KNaCdTe₂ (I4̄m2, #119)
functional: MS2
electron effective mass: 0.18 m_e

FrRuF₆ (R3̄, #148)
functional: SCAN+rVV10
remark: doubtful
electron effective mass: 4.61 m_e

LiBaScP₂ (I4̄m2, #119)
functional: DFT (PBEsol)
electron effective mass: 0.35 m_e

RbNaZnO₂ (I4mm, #107)
functional: DFT-LDA
electron effective mass: 0.48 m_e

BaSrCaWO₆ (I4̄, #82)
functional: r2SCAN meta-GGA
electron effective mass: 1.01 m_e

In₃Ga₂P₅ (R3m, #160)
functional: HSE06 hybrid DFT
electron effective mass: 0.11 m_e

Na₂SbO₃F (I4mm, #107)
functional: AM05
electron effective mass: 0.41 m_e

Hg₃Al₃S₃I₂Br (P31m, #157)
functional: DFT (PBEsol)
electron effective mass: 0.24 m_e